Calculations on the gas-phase dissociative ionization e⁻ + GeH(GeH3) → Ge(GeH3) + H⁺ + 2 e⁻ with ωB97M-V//ωB97X-D3(BJ) (remark: not checked against measurements) yield an E_th (thermochemical, 0 K) of 16.33 eV. Calculations on initially clean β-Si3N4(10-10) with 2.3 N/nm² replaced by F (3 F per N) (cell area 1.32 nm²) with r2SCAN+rVV10 (remark: a rebuilt layer, which a real surface needn't reach) yield a change in vacuum level on surface modification, aligned to the potential in the slab interior of 0.88 eV. Calculations on an H atom (neighbours Zn at 1.64 Å (which has 3 O); nearest O at 2.26 and 2.38 Å; H at 2.12 Å) with the most spin in its sphere at an O vacancy holding two H (charge +1; as two H on metals; the missing O was bonded to 2 Ga and 2 Zn; nearest metals Ga at 2.0 Å, Zn at 2.0 Å, Zn at 2.3 Å, Ga at 2.4 Å and Ga at 3.3 Å) in amorphous Ga-Zn oxide (Ga:Zn = 5:1) with HSE06 on r2SCAN geometries (remark: a learned potential made the glass; this form is never the stable one in HSE06) yield a s-orbital spin population in the atom's PAW sphere of 0.232 electrons. Calculations on dissociative electron attachment to gas-phase (CF3)2CHOH yielding CF3CH(CF2)OH⁻ + F (parent molecule: hexafluoroisopropanol) with PBE0-D3(BJ)//ωB97X-D3(BJ) (remark: not checked against measurements) yield an E_th (thermochemical, 0 K) of 3.74 eV. Calculations on a full inhibitor layer of N,N-dimethylaniline (bound by PhNMe2 → C8H10N* + ½ H2) on bare Mo(110) slab (grafting density 2.0 molecules/nm², 1.54 nm² simulation cell) with r2SCAN+rVV10 yield a Φ of 2.70 eV. With rev-vdW-DF2//r2SCAN+rVV10, we obtain for the reaction [C4H9S]* + W(CO)6 → [C4H9S]W(CO)5* + CO at a full inhibitor layer of butanethiol (bound by BuSH → C4H9S* + ½ H2; 5.6 per nm²) on pristine (100) surface of TiN (supercell area of 1.78 nm²) (remark: not checked against measurements; from a constrained structure, not a true saddle; the reference layer relaxed to a lower form) a transition-state energy relative to the separated reactants of 5.18 eV. With r2SCAN+rVV10, we obtain for a 4-atom Cu cluster on monolayer 1T-SnS2 (lowest heaped or upright form) a minimum Cu-Cu interatomic distance in the cluster of 2.31 angstrom, a distance to the nearest surface S atom of 2.28 angstrom, a net Bader charge of the cluster of 1.18 e, a cluster net spin magnetic moment from Hirshfeld analysis of 0.0 μB and an adhesion energy relative to the free cluster frozen in its supported geometry (positive = bound) of 5.27 eV. With r2SCAN, we obtain for a Zn atom (bonded to 5 O; to 4 O without the defect; 3.92 Å from the defect) at interstitial H (charge -1; as a hydroxyl; nearest metals Zn at 2.4 Å, Zn at 2.4 Å, Zn at 2.5 Å, In at 2.7 Å and Ga at 2.8 Å) in InGaZnO4 in the amorphous state (remark: not checked against measurements; a learned potential made the glass; metals trap two of the electrons, and in HSE06 such forms are almost never as stable as charge +1; includes a lasting rearrangement of the glass; without the cell's charged background, about 0.2 eV higher per unit of positive charge; with the core hole its sign may differ) a ΔE_B(Zn 1s, initial state) with respect to the pristine-film Zn average of -0.21 eV and an initial-state contribution to the Zn 1s binding energy shift, referenced to the same atom with no defect present of -0.10 eV. Calculations on the gas-phase dissociative electron attachment e⁻ + NHEt → NEt + H⁻ (parent molecule: ethylaminyl radical) with B2GP-PLYP-D3(BJ)//ωB97X-D3(BJ) (remark: not checked against measurements) yield an E_th (thermochemical, 0 K) of 3.06 eV. Calculations on rock-salt MgO with 5 Be for Mg in 16 formula units (one quasi-random cell, stress-free, space group P1, pseudocubic axes a ≤ b ≤ c) with LDA (remark: the same calculation in r2SCAN+rVV10 missed its lab check) yield an ω_soft (E ∥ a) of 136 1/cm, a soft TO mode frequency for E ∥ b of 210 1/cm, a frequency of the soft mode polarized along c of 351 1/cm, a Δε_soft/ε_ion along a of 0.39, a proportion of the ionic dielectric response along b arising from the soft phonon of 0.09 and a relative contribution of the soft mode to the lattice dielectric constant along c of 0.10. Calculations on an isolated pair of neutral Ca and Ba atoms (lowest electronic state found, head-on collision, by centre-of-mass energy) with scalar-relativistic Hartree-Fock (remark: not checked against measurements) yield a r_min(E = 3000 eV) of 0.4227 angstrom. Calculations on P21/c monoclinic HfO2 with 3.12% La and 3.12% Gd cation-site substitution and 1.56% compensating O-site vacancies (fully relaxed Hf30LaGdO63 supercell, one special quasi-random structure) with HSE06 (remark: not checked against measurements; 4f levels left out) yield a calculated VBM–CBM gap (counting any defect levels) of 5.17 eV. With transition-state theory with Eckart tunneling on r2SCAN-D4//ωB97X-D3(BJ), we obtain for the vapor-phase conversion of WF6 and AlCl3 into WClF5 and AlCl2F by exchange of ligands (remark: not checked against measurements; a lower saddle may exist) a log₁₀ of the rate coefficient in cm³ molecule⁻¹ s⁻¹ at 100 °C in the high-pressure limit of -19.7, a log₁₀ of the rate coefficient in cm³ molecule⁻¹ s⁻¹ at 200 °C in the high-pressure limit of -18.7, a log₁₀ of the rate coefficient in cm³ molecule⁻¹ s⁻¹ at 300 °C in the high-pressure limit of -18.0 and a log₁₀ of the rate coefficient in cm³ molecule⁻¹ s⁻¹ at 400 °C in the high-pressure limit of -17.5. Calculations on a single Ru adatom at an A step (with a square microfacet) of fcc Co(111) with transition-state theory on r2SCAN+rVV10 with RPBE's prefactor (remark: this method missed its lab check on barriers) yield a hop frequency per pathway for crossing the descending step at 25 °C of 9e-10 s⁻¹, a hop frequency per pathway for crossing the descending step at 100 °C of 1.7e-05 s⁻¹, a hop frequency per pathway for crossing the descending step at 250 °C of 1.3 s⁻¹ and a hop frequency per pathway for crossing the descending step at 400 °C of 670 s⁻¹. Calculations on scission of CH2CH* into C2H2* and H* on γ-TiAl(110) terminated by Al with harmonic transition-state theory on r2SCAN+rVV10//rev-vdW-DF2 (remark: the same calculation in rev-vdW-DF2 missed its lab check on barriers; the slab's lower magnetic state isn't used) yield a log10 of the forward rate coefficient in s⁻¹ at 200 °C of 10.1, a log10 of the forward rate coefficient in s⁻¹ at 300 °C of 10.6, a log10 of the forward rate coefficient in s⁻¹ at 400 °C of 11.0 and a log10 of the reverse rate constant in s⁻¹ at 300 °C, per site at unit coverages of 3.8. Calculations on Ti2CS MAX phase (r²SCAN geometry) with LAK + Boltzmann transport with a constant mean free path (remark: the same calculation in r2SCAN missed its lab check) yield a single-band carrier concentration at 295 K from the absolute value of the mean R_H of 0.380 ×10²² cm⁻³ and a μ_H/λ at 295 K (mean free path λ in nm) of 5.76 cm² V⁻¹ s⁻¹.